1. Ba$_2$O$_6$SnTi (No. 38): r2SCAN bulk modulus K 137 GPa
2. B$_2$FeMn (No. 26): r2SCAN bulk modulus K 192 GPa
3. Ga$_3$N$_2$Ti$_6$ (No. 193): r2SCAN bulk modulus K 141 GPa
4. HfRu2PdIn2 (P4/mmm): r2SCAN bulk modulus K 174 GPa
5. F$_3$InMg (No. 221): r2SCAN+rVV10 bulk modulus K 82 GPa
6. BV$_2$ (No. 140): r2SCAN bulk modulus K 255 GPa
7. CrB-type manganese monoboride: r2SCAN bulk modulus K 252 GPa
8. pyrochlore yttrium hafnate: r2SCAN bulk modulus K 182 GPa
9. Ga$_3$NTa$_5$ (No. 193): r2SCAN bulk modulus K 216 GPa
10. C$_2$Ta$_2$Zr (No. 166): r2SCAN bulk modulus K 252 GPa
11. NiSb$_2$Y$_3$Zr$_3$ (No. 189): PBEsol bulk modulus K 84 GPa
12. Ga$_3$Li$_3$S$_4$Te$_2$ (No. 122): r2SCAN bulk modulus K 40 GPa
13. ordered Hg$_{0.5}$Cd$_{0.5}$S (No. 122): r2SCAN+rVV10 bulk modulus K 62 GPa
14. Ta2Be (I4/mcm): r2SCAN bulk modulus K 197 GPa
15. Nb9Zn3Ga2C4 (P-6m2): r2SCAN bulk modulus K 172 GPa
16. C$_5$Ta$_6$ (No. 12): r2SCAN bulk modulus K 286 GPa